Simulation summary

Calculations on the point defect N(O) in β-Ga2O3 [C2/m] (3-coordinate O site, mean O–Ga bond length 1.87 Å, spin-only moments 1 μB (charge +2) and 0 μB (charge +1), charge +2 in a higher-lying local minimum) with HISS (remark: such values missed their lab check) yield a vertical transition energy for radiative electron capture, initial charge state +2 of 3.25 eV.

With ωB97M-V/SMD//B3LYP-D4, we obtain for the aqueous cleavage of the Si-F bond of Si(OSiH3)2(OH)-F (a cluster model of fluorinated SiO2) by water (pure water, 3 explicit water molecules added, via the associative pathway) (remark: this method missed its lab check) an activation free energy at 25 °C (largest rise from the reactants or any earlier minimum) of 64.7 kJ mol⁻¹ and a log₁₀(k_TST/s⁻¹) per bond (pure H₂O, 25 °C) of 1.5.

With ωB97X-D3(BJ), we obtain for gaseous MoO2(OMe)2 (name: dimethoxodioxomolybdenum) a Hirshfeld charge q(Mo) of 1.00 e, a Hirshfeld charge q per single-atom O ligand on the central Mo of -0.37 e and a Hirshfeld fragment charge of each methoxido ligand of -0.13 e.

With PBEsol on HSE06 geometries, we obtain for the point defect Li(Zn) in monoclinic InGaZnO4 [P2/m] (Ga and Zn ordered in rows, charge 0, spin 1/2, about C1 symmetry, nucleus: In with 6 O at 2.14 to 2.26 Å, 3.11 Å from the atom with the most spin) an indium-115 quadrupole coupling constant eQV_zz/h of 203 MHz and an integrated spin magnetization in the atom's Voronoi volume of -0.001 electrons.

Calculations on an isolated slab with 5 metal-atom layers built from bulk P21/c ZrO2 in the (111) orientation (2 × (O → 2 F) per face per cell, cell area 49 Å²) with r2SCAN+rVV10 (remark: not checked against measurements) yield an average bond distance in metal layer 1 counting inward from the surface (mean of top and bottom) of 2.104 Å, an average bond distance in metal layer 2 counting inward from the surface (mean of top and bottom) of 2.141 Å and an average bond distance in metal layer 3 counting inward from the surface (mean of top and bottom) of 2.144 Å.

With ωB97M-V//ωB97X-D3(BJ), we obtain for the gas-phase dissociative electron attachment e⁻ + HiPr-amd → CH3CHNHC(CH3)NCH(CH3)2 + CH3⁻ (parent molecule: N,N'-diisopropylacetamidine) (remark: not checked against measurements) a thermochemical threshold at 0 K of 3.43 eV.

Calculations on an isolated neutral Y–Re atom pair (lowest-energy electronic solution found) with scalar-relativistic r2SCAN yield an E(HOMO) at a distance of 0.8 Å of -4.45 eV, an E(HOMO) at a distance of 0.9 Å of -5.57 eV, an E(HOMO) at a distance of 1 Å of -5.77 eV, an E(HOMO) at a distance of 1.1 Å of -5.42 eV, an E(HOMO) at a distance of 1.2 Å of -5.20 eV and an E(HOMO) at a distance of 1.3 Å of -4.63 eV.

With r2SCAN-D4/SMD//B3LYP-D4 with 12 explicit outer waters, we obtain for the conversion of [Ni(H2O)6]²⁺ to dissolved [Ni(C5H7NO4)(H2O)3] in water with uptake of one C5H7NO4²⁻ and loss of 3 H2O (ligand, in any protonation state: L-glutamate) (remark: the same calculation in ωB97M-V/SMD missed its lab check; the method's mean absolute error on like measurements is 1.9 log units) a log10 of the association constant at 25 °C of 10.3.